Computed values

Within HISS, an N vacancy near the interface of Si3N4 on the polar faces of GaN (5.1 Å into the amorphous Si3N4 from interface 1, the Ga face, (0001), of GaN against Si3N4) (remark: one site in one model; a metastable level in HSE06; includes a wider rearrangement of the stack; the carrier is trapped on other atoms nearby; the same calculation in HSE06 missed its lab check) is found to have an E(+2/+1) − EV, with EV of GaN of 1.01 eV.
a Ga vacancy near the SiO₂ interface on both polar faces of GaN (3.3 Å into the GaN from interface 1, the Ga face, (0001), of GaN against SiO2, at a site bonded to 4 N) was studied in HISS (remark: one site in one model; a metastable level in HSE06; a broken-symmetry spin state; the same calculation in HSE06 missed its lab check), where its E(+1/0) − EV, with EV of GaN equals 0.98 eV.